Sc₃HfC₂Sb₂ (P3m1), Lu at the Sc position (Lu(Sc)) (site 2 of 3), 1/12 substitution | MS-B86bl | density of states within about 0.4 eV of the Fermi level: 0.423 states/eV per atom
AgCuNiSn (R-3m), neutral vacant Sn site (Va(Sn)) (next to 2 Cu and 6 Ni), supercell of 32 atoms | r2SCAN+rVV10 | density of states within about 0.4 eV of the Fermi level: 0.412 states/eV per atom
ScNi₂P₂ (P-3m1), neutral vacant Ni site (Va(Ni)), supercell of 30 atoms | r²SCAN | density of states within about 0.4 eV of the Fermi level: 0.699 states/eV per atom
TiMo₃S₂Te₆ (P3m1), neutral vacant S site (Va(S)) (site 1 of 2), supercell of 36 atoms | TM | density of states within about 0.4 eV of the Fermi level: 0.434 states/eV per atom
Zr₂RuGa₈ (P4/mmm), neutral vacant Ru site (Va(Ru)), supercell of 44 atoms | LDA | density of states within about 0.4 eV of the Fermi level: 0.388 states/eV per atom
La₄PtZn₃ (P4/mmm), neutral vacant Pt site (Va(Pt)), supercell of 32 atoms | SG4 | density of states within about 0.4 eV of the Fermi level: 0.962 states/eV per atom
K₃Ta₂PbO₉ (P-3m1) | TM | density of states within about 0.4 eV of the Fermi level: 0.457 states/eV per atom
ZrAsS (C2/m), neutral S vacancy, 30-atom cell | GGA-PBEsol | density of states within about 0.4 eV of the Fermi level: 0.249 states/eV per atom
LaSc₅Rh₄ (P4/mmm), neutral antisite Sc on the Rh sublattice (Sc(Rh)) (site 2 of 2), supercell of 40 atoms | r2SCAN+SOC | density of states within about 0.4 eV of the Fermi level: 0.678 states/eV per atom
Ba₂TiMoO₆ (I4/mmm) | SCAN+rVV10 | density of states within about 0.4 eV of the Fermi level: 0.350 states/eV per atom
CaZn₄Al₂ (I4/mmm) | AM05 | density of states within about 0.4 eV of the Fermi level: 0.393 states/eV per atom
Au2SbF8 (C2/m) | LDA | density of states within about 0.4 eV of the Fermi level: 0.148 states/eV per atom
La2Ir4AsP3 (P-4m2), Ge substituting for As, 1 in 4 | r2SCAN+SOC | density of states within about 0.4 eV of the Fermi level: 0.446 states/eV per atom
Hf₆VSb₂ (P31m), neutral vacant Hf site (Va(Hf)) (14-fold site), supercell of 27 atoms | optB88-vdW | density of states within about 0.4 eV of the Fermi level: 0.795 states/eV per atom
Ti13Si3 (Pmm2) | mBEEF | density of states within about 0.4 eV of the Fermi level: 0.992 states/eV per atom
Y₄InS₃ (I4/mmm) | r2SCAN+D3(BJ) | density of states within about 0.4 eV of the Fermi level: 0.265 states/eV per atom
Hf₆CuZn₅ (C2/m) | v2-sregTM | density of states within about 0.4 eV of the Fermi level: 0.686 states/eV per atom
CuAl2-type AgIn₂, Nb at the In position (Nb(In)), 1/16 substitution | GGA-PBEsol | density of states within about 0.4 eV of the Fermi level: 0.469 states/eV per atom
CaScSe₂ (P4/mmm) | r²SCAN | density of states within about 0.4 eV of the Fermi level: 0.450 states/eV per atom
Sr₃TaGa₂O₉ (P-3m1), neutral vacant Ga site (Va(Ga)), supercell of 30 atoms | GGA-PBEsol | density of states within about 0.4 eV of the Fermi level: 0.742 states/eV per atom
Zr₅Ge₃ (P6₃/mcm) | r2SCAN+SOC | density of states within about 0.4 eV of the Fermi level: 0.493 states/eV per atom
Ni7Sn8 (P2/m), neutral Sn vacancy (next to 5 Ni and 1 Sn), 30-atom cell | HSE | density of states within about 0.4 eV of the Fermi level: 0.346 states/eV per atom
Ca₂ZnNAs (P4/mmm), Si at the As position (Si(As)), 1/6 substitution | HSE | density of states within about 0.4 eV of the Fermi level: 0.103 states/eV per atom
α-MoB₂, Zr at the Mo position (Zr(Mo)), dopant: Zr, 12.5% | GGA-PBEsol | density of states within about 0.4 eV of the Fermi level: 0.443 states/eV per atom
Sr₂Ir₃CuGe₄ (C222), Al at the Ge position (Al(Ge)) (site 1 of 3), 1/12 substitution | r²SCAN | density of states within about 0.4 eV of the Fermi level: 0.538 states/eV per atom
α-WP₂, Nb at the W position (Nb(W)), 1/12 substitution | r²SCAN | density of states within about 0.4 eV of the Fermi level: 0.319 states/eV per atom
NbVCu2Ge4 (P4mm), Ta substituting for V, 1 in 4 | GGA-PBEsol | density of states within about 0.4 eV of the Fermi level: 0.311 states/eV per atom
BaAg₃Te₃ (R-3) | r²SCAN | density of states within about 0.4 eV of the Fermi level: 0.594 states/eV per atom
Zr3IrN (Cmcm), neutral N vacancy, 30-atom cell | HSE | density of states within about 0.4 eV of the Fermi level: 0.479 states/eV per atom
YRhInGa₄ (P4/mmm), Cu at the Ga position (Cu(Ga)), 1/16 substitution | r²SCAN | density of states within about 0.4 eV of the Fermi level: 0.286 states/eV per atom
Cu5Al11 (P4mm) | HSE | density of states within about 0.4 eV of the Fermi level: 0.277 states/eV per atom
Zr₃TiNb₃N₈ (R-3m), neutral vacant N site (Va(N)) (6-fold site), supercell of 30 atoms | HSE12 (remark: doubtful: the cells may differ in a second way, such as a distortion that only some of them made, so their differences needn't come from the stated change) | density of states within about 0.4 eV of the Fermi level: 0.260 states/eV per atom